W–O bond cleavage in WO2(OH)-OWO2OH (a cluster model of WO3) by H3PO4 in aqueous solution, with 3 extra explicit water molecules and 1 M etchant, route where the new group first attaches to the metal by LC-ωPBE-D3(BJ)/SMD//B3LYP-D4 (remark: this method missed its lab check; the change with temperature is unreliable; the metal has fewer neighbors than in many solids, so may react far more easily than its film; the metal may hold too few waters; ωB97M-V's barriers on metals are below measured ones; forms with a further bridge, which can be much lower, were left out) → log10 of the Eyring rate per bond in s⁻¹ (80 °C, 1 mol/L of etchant) 5.2, log10 of the Eyring rate per bond in s⁻¹ (160 °C, 1 mol/L of etchant) 6.4
the aqueous cleavage of the In-N bond of In(OH)2(H2O)-NHIn(OH)2(H2O) (a cluster model of InN) by OH⁻, 3 further explicit waters, etchant at 1 mol/L, hydrolysis by r²SCAN-D4/SMD//B3LYP-D4 (remark: this method missed its lab check; the metal has fewer neighbors than in many solids, so may react far more easily than its film; the metal may hold too few waters; ωB97M-V's barriers on metals are below measured ones; forms with a further bridge, which can be much lower, were left out) → log10 of the Eyring rate per bond in s⁻¹ (25 °C, 1 mol/L of etchant) 2.9
the aqueous cleavage of the Si-Br bond of Si(SiH3)3-Br (a cluster model of silicon after a halogen's etch) by HF2⁻, 3 further explicit waters, etchant at 1 mol/L, associative path by ωB97M-V/C-PCM//B3LYP-D4 (remark: this method missed its lab check; the change with temperature is unreliable; rough, as its top isn't a saddle) → log10 of the Eyring rate per bond in s⁻¹ (80 °C, 1 mol/L of etchant) 8.4
reaction in water of the HF2⁻ anion with the silicon nitride model compound Si(OH)3-NHSiH3 to break the Si–N bond, 6 extra explicit H2O, [etchant] = 1 M, associative pathway by ωB97M-V/C-PCM//B3LYP-D4 (remark: this method missed its lab check; the change with temperature is unreliable; ωB97M-V's Si-N barriers are far below those from measured etch rates) → log10 of the Eyring rate per bond in s⁻¹ (80 °C, 1 mol/L of etchant) 2.4
the aqueous cleavage of the In-N bond of InCl2(H2O)-NHIn(OH)2(H2O) (a cluster model of InN) by H2O2 (keeping its O-O bond), 3 further explicit waters, etchant at 1 mol/L, a path on which the metal first binds the new group by LC-ωPBE-D3(BJ)/SMD//B3LYP-D4 (remark: this method missed its lab check; the change with temperature is unreliable; the metal has fewer neighbors than in many solids, so may react far more easily than its film; the metal may hold too few waters; ωB97M-V's barriers on metals are below measured ones; forms with a further bridge, which can be much lower, were left out) → log10 of the Eyring rate per bond in s⁻¹ (80 °C, 1 mol/L of etchant) 3.2
aqueous cleavage of the Si-N bond of Si(SiH3)3-NHSiH3 (a cluster model of silicon-rich nitride) by HF with H3O⁺, microsolvated by 3 additional H2O, c(preassociated etchant) = 1 mol/L, associative path by ωB97M-V/C-PCM//B3LYP-D4 (remark: this method missed its lab check; the change with temperature is unreliable; ωB97M-V's Si-N barriers are far below those from measured etch rates) → log10 of the Eyring rate per bond in s⁻¹ (80 °C, 1 mol/L of preassociated etchant) 9.8
Ga-O bond breaking by HF2⁻(aq) in Ga2O3 modeled as a Ga(OH)2(H2O)-OGa(OH)2(H2O) cluster, with 3 extra explicit water molecules and 1 M etchant, route where the new group first attaches to the metal by PBE0-D3(BJ)/SMD//B3LYP-D4 (remark: this method missed its lab check; the change with temperature is unreliable; the metal has fewer neighbors than in many solids, so may react far more easily than its film; the metal may hold too few waters; ωB97M-V's barriers on metals are below measured ones; forms with a further bridge, which can be much lower, were left out) → log10 of the Eyring rate per bond in s⁻¹ (80 °C, 1 mol/L of etchant) 9.1
the aqueous oxidation of the Ge-Ge bond of Ge(GeH3)(OH)F-GeH3 (a cluster model of germanium) by H2O2, 3 further explicit waters, etchant at 1 mol/L, multistep oxidation by ωB97M-V/C-PCM//B3LYP-D4 (remark: this method missed its lab check; the change with temperature is unreliable; ωB97M-V's barriers for Ge and SiGe are far above those from measured etch rates) → log10 of the Eyring rate per bond in s⁻¹ (80 °C, 1 mol/L of etchant) -5.4
Mo–O bond-breaking reaction of MoO2(OH)-OMoO2OH (MoO3 cluster model) in water with NH2OH as the O-nucleophile, with 3 extra explicit water molecules and 1 M etchant, route where the new group first attaches to the metal by ωB97M-V/C-PCM//B3LYP-D4 (remark: this method missed its lab check; the change with temperature is unreliable; the metal has fewer neighbors than in many solids, so may react far more easily than its film; the metal may hold too few waters; ωB97M-V's barriers on metals are below measured ones; forms with a further bridge, which can be much lower, were left out) → log10 of the Eyring rate per bond in s⁻¹ (80 °C, 1 mol/L of etchant) 6.6
NbO(OH)2-NHNbO(OH)2 + HF reaction in water (Nb–N cleavage, cluster model of an oxidized Nb nitride surface), with 3 extra explicit water molecules and 1 M etchant, route where the new group first attaches to the metal by LC-ωPBE-D3(BJ)/SMD//B3LYP-D4 (remark: this method missed its lab check; the change with temperature is unreliable; the metal has fewer neighbors than in many solids, so may react far more easily than its film; the metal may hold too few waters; ωB97M-V's barriers on metals are below measured ones; forms with a further bridge, which can be much lower, were left out) → log10 of the Eyring rate per bond in s⁻¹ (80 °C, 1 mol/L of etchant) 8.3
rupture of the B-O bond between B(OH)3 and OSiH3 in the monoanionic borosilicate glass cluster by HF in water, 3 more waters included explicitly, 1 mol dm⁻³ etchant, proceeds dissociatively by LC-ωPBE-D3(BJ)/SMD//B3LYP-D4 (remark: this method missed its lab check; the change with temperature is unreliable) → log10 of the Eyring rate per bond in s⁻¹ (80 °C, 1 mol/L of etchant) 7.4
Ge-Si bond oxidation in an aqueous medium with HO2⁻ as the oxidant (SiGe represented by a Ge(OH)F2-SiH3 cluster), multistep oxidation in 1 M etchant with 3 extra explicit solvent waters by PBE0-D3(BJ)/SMD//B3LYP-D4 (remark: this method missed its lab check; the change with temperature is unreliable; ωB97M-V's barriers for Ge and SiGe are far above those from measured etch rates) → log10 of the Eyring rate per bond in s⁻¹ (80 °C, 1 mol/L of etchant) 2.8
Si-F bond breaking on halogen-etched silicon with H2O as the attacking species (Si(SiH3)3-F cluster, aq.), 1 extra explicit H2O, pure water with no added etchant, direct, adduct-free by LC-ωPBE-D3(BJ)/SMD//B3LYP-D4 (remark: this method missed its lab check; the change with temperature is unreliable) → log10 of the Eyring rate per bond in s⁻¹ (80 °C, in pure water) -3.5, log10 of the Eyring rate per bond in s⁻¹ (160 °C, in pure water) -1.9
SiH(OH)2-NHSiH3 + 2 HF reaction in water (Si–N cleavage, silicon nitride cluster model), microsolvated by 3 additional H2O, c(preassociated etchant) = 1 mol/L, associative path by r²SCAN-D4/SMD//B3LYP-D4 (remark: this method missed its lab check; the change with temperature is unreliable; ωB97M-V's Si-N barriers are far below those from measured etch rates) → log10 of the Eyring rate per bond in s⁻¹ (80 °C, 1 mol/L of preassociated etchant) 5.0
Si(NHSiH3)3-NH2 + HO2⁻ (O-O intact) in aqueous solution, Si-N bond cleavage (silicon nitride cluster model), 3 extra explicit H2O, [etchant] = 1 M, associative pathway by r²SCAN-D4/SMD//B3LYP-D4 (remark: this method missed its lab check; the change with temperature is unreliable; ωB97M-V's Si-N barriers are far below those from measured etch rates) → log10 of the Eyring rate per bond in s⁻¹ (80 °C, 1 mol/L of etchant) 5.9
aqueous cleavage of the Si-N bond of Si(OSiH3)3-NHSiH3 (a cluster model of silicon oxynitride) by HO2⁻ (keeping its O-O bond), 3 extra explicit H2O, [etchant] = 1 M, associative pathway by ωB97M-V/C-PCM//B3LYP-D4 (remark: this method missed its lab check; the change with temperature is unreliable; ωB97M-V's Si-N barriers are far below those from measured etch rates) → log10 of the Eyring rate per bond in s⁻¹ (80 °C, 1 mol/L of etchant) 6.6
aqueous cleavage of the Si-F bond of Si(SiH3)3-F (a cluster model of silicon after a halogen's etch) by HO2⁻ (keeping its O-O bond), 3 extra explicit H2O, [etchant] = 1 M, associative pathway by ωB97M-V/C-PCM//B3LYP-D4 (remark: this method missed its lab check; the change with temperature is unreliable; another of the molecules may react from a side branch more easily) → log10 of the Eyring rate per bond in s⁻¹ (80 °C, 1 mol/L of etchant) 6.9
wet-chemical oxidation of the Si-Si bond in the SiGe model cluster Si(OH)3-Si(SiH3)2GeH3 by aqueous HO2⁻, multistep oxidation in 1 M etchant with 3 extra explicit solvent waters by ωB97M-V/C-PCM//B3LYP-D4 (remark: this method missed its lab check; the change with temperature is unreliable) → log10 of the Eyring rate per bond in s⁻¹ (80 °C, 1 mol/L of etchant) 7.5
aqueous cleavage of the Si-N bond of Si(OPO(OH)2)(OH)2-NHSiH3 (a cluster model of nitride in phosphoric acid) by two HF, microsolvated by 3 additional H2O, c(preassociated etchant) = 1 mol/L, associative path by LC-ωPBE-D3(BJ)/SMD//B3LYP-D4 (remark: this method missed its lab check; the change with temperature is unreliable; ωB97M-V's Si-N barriers are far below those from measured etch rates) → log10 of the Eyring rate per bond in s⁻¹ (80 °C, 1 mol/L of preassociated etchant) 7.1
Si-Si bond breaking by HF in the presence of H3O⁺ in water for silicon modeled as a SiHF2-SiH3 cluster, microsolvated by 3 additional H2O, c(preassociated etchant) = 1 mol/L, associative path by ωB97M-V/C-PCM//B3LYP-D4 (remark: this method missed its lab check; the change with temperature is unreliable) → log10 of the Eyring rate per bond in s⁻¹ (80 °C, 1 mol/L of preassociated etchant) -9.0
Si-Ge oxidation reaction of SiF3-Ge(GeH3)3 (a molecular model of SiGe) with aqueous peroxyacetic acid, multistep oxidation in 1 M etchant with 3 extra explicit solvent waters by r²SCAN-D4/SMD//B3LYP-D4 (remark: this method missed its lab check; the change with temperature is unreliable; ωB97M-V's barriers for Ge and SiGe are far above those from measured etch rates) → log10 of the Eyring rate per bond in s⁻¹ (80 °C, 1 mol/L of etchant) 4.7